formula	symmetry	system	method	remark	result
perovskite URbO3	-	Na_Rb, on 1 of 8 sublattice sites	r2SCAN	-	calculated largest gap near E_F 1.499 eV; calculated energy of the lowest unoccupied state relative to the highest occupied state 1.278 eV
Al3In2As2Sb3	Cm	Si_As (next to 1 Al and 3 In), on 1 of 6 sublattice sites	HSE06	-	calculated largest gap near E_F 0.953 eV; calculated energy of the lowest unoccupied state relative to the highest occupied state 0.000 eV
Al2Ga5Sb7	I-4m2	Sn_Sb (site 4 of 4), 14.3% Sn-doped	r2SCAN	doubtful	calculated largest gap near E_F 0.326 eV
CsICl6	R-3m	S_Cl, on 1 of 24 sublattice sites	DD-RSH-CAM	doubtful	calculated largest gap near E_F 2.828 eV
Zn3CdS3Se	Pma2	neutral V_Se, supercell of 32 atoms	HSE12s	-	calculated largest gap near E_F 2.751 eV; calculated energy of the lowest unoccupied state relative to the highest occupied state 2.751 eV
LiNaSiH6	P312	-	HSE06	-	calculated largest gap near E_F 3.440 eV; calculated energy of the lowest unoccupied state relative to the highest occupied state 3.440 eV
Tl2BeGeTe4	I-42m	Al_Be, on 1 of 4 sublattice sites	HSE06	-	calculated largest gap near E_F 0.910 eV; calculated energy of the lowest unoccupied state relative to the highest occupied state 0.000 eV
Sr2HFCl2	P-4m2	-	TASK	-	calculated largest gap near E_F 6.339 eV; calculated energy of the lowest unoccupied state relative to the highest occupied state 6.339 eV